Calculated properties

r2SCAN predicts that Y3Zn11 [Immm] has a TCR at 300 K of 0.35 % per K, a resistivity ρ at T = 77 K of 5.8 uOhm cm, a resistivity of a 8 nm nanowire along the most favorable of the three axes at 300 K of 31 uOhm cm, a current-weighted electron mean free path at 300 K of 5.6 nm, a τ_Drude (300 K) of 8.8 fs and a carrier thermal conductivity at 300 K according to the Wiedemann–Franz law of 24 W/(m·K).
r2SCAN gives alpha-Ta2C [P-3m1] a ħΩ_p of 3.8 eV, a root-mean-square Fermi velocity of 0.61 ×10⁶ m/s, an Allen–Dynes logarithmically averaged phonon energy of 20 meV, a ħω̄_2 of 36 meV, a product λ⟨ω²⟩ of electron-phonon coupling strength and mean-square phonon energy of 250 meV² and an energy below which phonons contribute 50% of the EPC constant λ of 18 meV.
r²SCAN+U and PBEsol+U gives monoclinic Mo2Ba5O10 [Cc] a peak electromechanical coupling k² of the shear thickness mode of 5.7 %, a maximum effective transverse piezoelectric coefficient e_31,f of 1.06 C/m2 and a highest figure of merit for piezoelectric energy harvesting of 4.7 GPa.
r²SCAN+U gives NiTaO4 [I41md] a highest phonon frequency ω_max of 849 cm^-1, a ⟨ω_ph⟩ of 369 cm^-1, a Debye temperature from the first moment of the phonon density of states of 709 K, a largest gap in the phonon spectrum of 74 cm^-1, a ZPE of 68.7 meV per atom and a specific isochoric heat capacity c_v at T = 298 K of 0.372 J g⁻¹ K⁻¹.
r²SCAN+U gives tetragonal FeMnCaF6 [P42nm] a centroid of the Ca-projected phonon DOS of 238 cm^-1, a centroid of the Mn-projected phonon DOS of 199 cm^-1, a centroid of the Fe-projected phonon DOS of 211 cm^-1 and a centroid of the F-projected phonon DOS of 260 cm^-1.
r²SCAN and r²SCAN+rVV10 gives Hg(NH2)Cl [Pmma] an ε_inf of 3.61, a lattice contribution to the static dielectric constant of 6.71, an optical refractive index of 1.90, an optical birefringence of 0.180, a reflectance in the transparent region below the gap of 0.096 and an electronic polarisability of 8.29 Å³ per formula unit.
r2SCAN gives monoclinic Ba2ZnB2O6 [C2/m] an electron Fröhlich coupling constant of 2.67, an electron polaron stabilization energy of 140 meV, a polaronic electron mass of 0.87 m0, a Fröhlich polaron coupling constant for holes of 4.99, a hole polaron binding energy of 264 meV and a mean polar LO phonon energy of 51 meV.
r2SCAN gives L12 Pt3Ag [Pm-3m] (at 300 K) a 50% thermal conductivity accumulation frequency of 61 cm^-1 and a 90% thermal conductivity accumulation frequency of 120 cm^-1.
HSE06 gives holes in TmH3 [P-3c1] a thermoelectric power (TEP) at 300 K with doping of 1e+18 per cubic centimetre of 213 μV/K, a thermoelectric power (TEP) at 300 K with doping of 1e+19 per cubic centimetre of 165 μV/K and a thermoelectric power (TEP) at 300 K with doping of 1e+20 per cubic centimetre of 47 μV/K.
r²SCAN+rVV10 and r²SCAN predicts that Cs2Tb6N2Te7 [C2/m] has a band center of the strongest IR absorption of 307 cm^-1, an intensity of the strongest IR band of 2509 km/mol, a total infrared intensity of 9061 km/mol and a highest infrared-active longitudinal optical mode frequency of 591 cm^-1.
r2SCAN gives CuAu-I ordered In0.5Ga0.5As [P-4m2] a VBM shift per unit temperature at 300 K excluding lattice expansion of 0.12 meV/K, a zero-point shift ΔE_VBM without lattice expansion of 16 meV and a valence band edge shift at 300 K (fixed lattice) of 41 meV.
HSE06+SOC gives valence-band holes in tetragonal BaHI [P4/nmm] a (PF/τ)_max (300 K, abs(S) ≥ 100 μV/K) of 3.3 ×10¹⁰ W/(m K² s) and a (PF/τ)_max (600 K, abs(S) ≥ 100 μV/K) of 13 ×10¹⁰ W/(m K² s).